When Ba2LaYSe4 (barium lanthanum yttrium selenide) (No. 10) is calculated with r²SCAN+rVV10, the states at the Fermi level per eV per atom of its element (Ba 5d) is 0.53, the states at the Fermi level per eV per atom of its element (La 5d) is 0.84, the states at the Fermi level per eV per atom of its element (La 4f) is 0.14, the states at the Fermi level per eV per atom of its element (Y 4d) is 0.79 and the states at the Fermi level per eV per atom of its element (Se 4p) is 0.052.